Calculated properties

Within r²SCAN, tetragonal Co8Ni3PtW4 (I4/mmm, No. 139) is found to have a volume of 11.7 Å³/atom.

Within PBEsol, a slab cut parallel to the (101) plane of CrW2 (thickness ≈ 12 Å, indexed as {310} in the underlying cubic cell, Mn substituted for the outermost W) (remark: doubtful) is found to have a density of states within about 0.2 eV of the Fermi level of 0.776 states/eV per atom, a spin polarisation near the Fermi level of 11.62 % and a largest spin moment on one atom of 3.100 μB.

Within PBEsol, a Sn-for-As substitution (Sn_As) (site 4 of 4) in monoclinic As2GaIn2P (Pm, No. 6) (1-in-8 replacement) (remark: doubtful: the moment doesn't fit the electron count, so bands are partly filled on this k-mesh) is found to have a net spin moment of the cell of 0.537 μB and a largest spin moment on one atom of 0.102 μB.

monoclinic O7Sc2Zr2 (010) (C2/m, No. 12) (t_film = 4.4 Å) was studied in rSCAN, where its calculated band gap equals 3.91 eV.